First-principles data

mercury arsenide HgAs (R3̄m) / r2SCAN+rVV10 / distance to the next valence band 0.63 eV
Sc-Ir-Ga compound Sc₁₁Ir₄Ga₉ (Cmmm) / r²SCAN / states at Fermi level with spin-orbit coupling 0.44 per eV per atom
lithium zinc germanide Li₂ZnGe (P6₃/mmc) / r²SCAN / mean Bader basin volume (Li) 3.8 Å³ / mean Bader basin volume (Zn) 21.4 Å³ / mean Bader basin volume (Ge) 35.6 Å³
Ti-Mo-Ga compound Ti₈MoGa₂ (Immm) / r²SCAN / energy of formation -0.20 eV/atom
C₁₁H₁₅Cl₂NO₆ (P1̄) / r2SCAN+rVV10 / volume 9.2 Å³/atom
Zr-Ti-Ru compound Zr₂Ti₃Ru (R3̄m) / r²SCAN / interband ε2 (0.5 eV) 115 / interband ε2 (0.75 eV) 68 / interband ε2 (1 eV) 38 / interband ε2 (1.25 eV) 32 / interband ε2 (1.5 eV) 31 / interband ε2 (2 eV) 27
potassium holmium bismuth sulfide K₂HoBiS₄ (P2/m) / r2SCAN+rVV10 shifted to the HSE06 gap / refractive index at 589 nm (nearly perpendicular to the ab plane) 2.44 / refractive index at 589 nm (along b) 2.69 / refractive index at 589 nm (at 4° from a) 2.70
potassium indium neptunium bromide K₂InNpBr₆ (P2₁/c) / r2SCAN+U / volume 37.3 Å³/atom
lanthanum iridium silicide LaIr₂Si (I4₁/amd) / r²SCAN / electrons per atom (filled shells, Si 3p) 2.7 / band centre from the Fermi level (filled shells, Si 3p) -4.25 eV
Ba-Ag-Al compound Ba₂AgAl (P2₁/m) / r²SCAN / electrons per atom (filled shells, Ba 5p) 6.0 / band centre from the Fermi level (filled shells, Ba 5p) -14.36 eV / electrons per atom (filled shells, Ag 4d) 9.9 / band centre from the Fermi level (filled shells, Ag 4d) -5.05 eV / electrons per atom (filled shells, Al 3p) 3.3 / band centre from the Fermi level (filled shells, Al 3p) -1.10 eV
CaB₆O₁₀ (P2₁/c) / r²SCAN / elastic constant (C46) 21.0 GPa
Zr-Rh-Au compound ZrRhAu₂ (I4̄m2) / r²SCAN / calculated band gap with spin-orbit coupling 0.00 eV
Sc-Pt-Cu-Au compound Sc₄Pt₂CuAu (R3̄m) / r²SCAN (remark: metallic, and in good metals electrons carry most of the heat) / bulk over shear modulus 3.16 / longitudinal sound speed 4.32 km/s / transverse sound speed 2.04 km/s / mean sound speed 2.29 km/s / Debye temperature 261 K / minimum lattice thermal conductivity 0.68 W/(m K)
potassium calcium tantalum oxide K₂CaTa₂O₇ (I4/mmm) / r²SCAN / mean Bader charge (K) 0.85 e / mean Bader charge (Ca) 1.66 e / mean Bader charge (Ta) 3.01 e / mean Bader charge (O) -1.34 e
strontium silver neptunium chloride SrAg₂NpCl₈ (P1̄) / r2SCAN+rVV10 shifted to the HSE06 gap / refractive index at 589 nm (at 26° from b) 1.85 / refractive index at 589 nm (at 29° from c) 1.92 / refractive index at 589 nm (at 41° from a) 2.02
Hf-Fe-Rh compound Hf₅FeRh₄ (P4/mmm) / r2SCAN + spin-orbit coupling / orbital moments (spins along c, Fe) 0.040 μB / orbital moments (spins along a, Fe) 0.033 μB
palladium copper germanide PdCu₅Ge₂ (Pbam) / r²SCAN / width of hyperbolic range 0.00 eV / mean interband ε2 from 800 to 2500 nm 36
Sc6CoCu5 (Immm) / r²SCAN / log moment slope with log volume 1.89 / hydrostatic bulk modulus 94.6 GPa
Li3LaSe3 (R-3) / r²SCAN / elastic constant (C11) 61.7 GPa / elastic constant (C12) 20.9 GPa / elastic constant (C13) 24.1 GPa / elastic constant (C33) 72.6 GPa / elastic constant (C44) 27.1 GPa / elastic constant (C14) 0.8 GPa
LuBiO4 (I41/a) / r²SCAN / mean Bader basin volume (Lu) 11.4 Å³ / mean Bader basin volume (Bi) 13.3 Å³ / mean Bader basin volume (O) 12.9 Å³
MnNpTiO6 (P-31c) / r2SCAN+U shifted to the HSE06 gap / refractive index at 589 nm (across c) 2.66 / refractive index at 589 nm (along c) 2.30
La-Pt-Au compound La₇Pt₂Au₂ (Imm2) / r²SCAN / nearest neighbours (La–Pt) 2.93 Å / nearest neighbours (La–Au) 3.02 Å
Na2LiIrO4 (P2/m) / r²SCAN / Neel temperature 49 K / mean field temperature 72 K / Curie Weiss temperature -24 K / magnon bandwidth 30 meV / fastest magnon speed 8.1 km/s / slowest magnon speed 3.2 km/s
P3N3Br3F3 (Cmc21) / HSE06 / calculated least direct gap 5.99 eV / calculated band gap with spin-orbit coupling 5.90 eV